Within GGA-PBEsol, C at the symmetric Σ17 [001] tilt grain boundary with (530) boundary plane in bcc Mo (solute coverage of one atom per 0.87 nm²) (remark: only its sign in r2SCAN was checked against measurements) is found to have a Rice-Wang strengthening energy per solute atom (positive = strengthening, negative = embrittling), solute in its most stable site on either fracture surface of -0.26 eV. Ti at the Σ13 (320) symmetric tilt grain boundary about [001] in fcc Cu (solute coverage of one atom per 0.69 nm²) was studied in r²SCAN (remark: only its sign was checked against measurements), where its Rice-Wang strengthening energy per solute atom (positive = strengthening, negative = embrittling), solute in its most stable site on either fracture surface equals 0.30 eV and its segregation-induced change in ideal work of fracture per unit area, solute at its most stable site on either fracture surface equals 0.07 J m-2.